Simulation summary

According to G0W0 with spin-orbit coupling, AsO2 [Pnma] has a calculated band gap of 6.72 eV.
According to HSE06 with spin-orbit coupling, ordered Mg0.25Hg0.75Te [P-43m] has a calculated band gap of 0.47 eV.
According to r2SCAN meta-GGA, ScHf5C6 [C2/m] has a calculated band gap of 0.00 eV.
At the HSE06+D3 level, Zn4PoTe2Se [I-4] shows a calculated band gap of 1.83 eV.
At the HSE06 hybrid DFT level, alpha-NaFeO2-type SrHfN2 [R-3m] shows a calculated band gap of 1.17 eV.
At the r2SCAN meta-GGA level, LiNi5Sn3 [Cmcm] shows a calculated band gap of 0.00 eV.
At the DD-RSH-CAM with spin-orbit coupling level, Ca3CdZnAs2S2 [R-3m] shows a calculated band gap of 1.74 eV.
At the HSEsol level, RhPdCu2ZnAl3 [R3m] shows a calculated band gap of 0.00 eV.
At the HSE06 hybrid DFT level, Ca4Ta2O9 [P21/c] shows a calculated band gap of 5.61 eV.
According to an optimally tuned hybrid with spin-orbit coupling, Li5TaO5 [C2/m] has a calculated band gap of 6.57 eV.
At the HSE06 hybrid DFT level, Zn2AlSiPSe4 [C222] shows a calculated band gap of 2.69 eV.
According to DFT (PBEsol), La3B3N [P-1] has a calculated band gap of 0.00 eV.
At the r2SCAN meta-GGA level, MgZnAlO2(BO3) [Pbam] shows a calculated band gap of 4.77 eV.
According to HSE06 hybrid DFT, Al7TiTa16O48 [Fmm2] has a calculated band gap of 0.45 eV.
At the HSE06 hybrid DFT level, HfAuIn [P63mc] shows a calculated band gap of 0.00 eV.
According to HSE06 hybrid DFT, Mg2In2O5 [Pbam] has a calculated band gap of 3.25 eV.
At the HSEsol level, Li6TlSn8Br24 [C2] shows a calculated band gap of 1.76 eV.
At the HSE06 hybrid DFT level, Gd4Cr4SiO20 [I41/a] shows a calculated band gap of 3.33 eV.
According to HSE06 hybrid DFT, LiTlCd2Te4 [I-42m] has a calculated band gap of 1.38 eV.
At the DD-r2SCANH with spin-orbit coupling level, Ti2SnO6 [P42/mnm] shows a calculated band gap of 3.63 eV.
At the HSE06 hybrid DFT level, wurtzite-stannite Cu2ZnSiS4 shows a calculated band gap of 2.64 eV. When Cu2ZnSiS4 (Pmn21) is measured, the band gap is 3.04 eV (orthorhombic, wurtzite-derived).
At the HSE06 hybrid DFT level, RaBe2As2 [Pnma] shows a calculated band gap of 0.73 eV.
At the HSE06 hybrid DFT level, MgB12H12 [R-3] shows a calculated band gap of 6.23 eV.
At the r2SCANh level, PdSc32Se32S15 [Cm] shows a calculated band gap of 1.51 eV.